Computed values

## CCC* → C2* + C* on Si-terminated NiSi2(111)
RPBE//rev-vdW-DF2 results
remark: not checked against measurements
reaction energy with each species adsorbed separately: 0.92 eV

## AlCl3 adsorption on Si(100)-2×1 with a single Cl on each atom of every dimer, coverage 0.85 per nm², intact
RPA+rSE@PBEsol//r2SCAN+rVV10 results
remark: not checked against measurements; counts from the monomer, though the vapour can be largely dimers
ΔE_ads (negative means binding): -0.48 eV

## the gas-phase ion-pair formation e⁻ + WF2Cl4 → WFCl4⁺ + F⁻ + e⁻
ωB97M-V//ωB97X-D3(BJ) results
remark: not checked against measurements
thermochemical threshold at 0 K: 9.25 eV

## *AlH(CH3)Cl → *AlH(CH3) + *Cl on Al3Ta(110) (Al-terminated)
rev-vdW-DF2 results
remark: this method missed its lab check; the top lies below the separated reactants or products
energy barrier for the surface reaction from the adsorbed initial state: 0.39 eV
apparent activation barrier, referenced to the gas-phase reactant: -1.61 eV